Within r2SCAN+rVV10, the ligand transfer F* + In(CH3)3 → CH3* + InF(CH3)2, which hands CH3 to a top Si atom (originally bonded to 3 O and 1 F) on amorphous SiO2 with 4.1 F/nm² (1.45 nm² supercell) (remark: not checked against measurements; one patch of a glass that a learned potential made; the surface is metastable, as it has a lower form) is found to have an adsorption energy before reaction (negative if bound) of -0.71 eV, a reaction energy (from the separated reactants to the separated products) of 0.09 eV, a reaction energy (from the separated reactants to the adsorbed products, before desorption) of -0.69 eV and a desorption energy of the gaseous product of 0.79 eV.
Within r2SCAN+rVV10, the etch step (*Ge)2(*GeBr)GeBr + HCl(g) → (*Ge)2GeBrCl + *GeHBr (HCl breaking the Ge-Ge dimer bond) on Br-terminated Ge(100)-(2×1) (one Br per dimer atom) (cell area 1.28 nm²) (remark: not checked against measurements) is found to have an adsorption energy before reaction (negative if bound) of -0.19 eV and a reaction energy (from the separated reactants to the product) of 0.52 eV.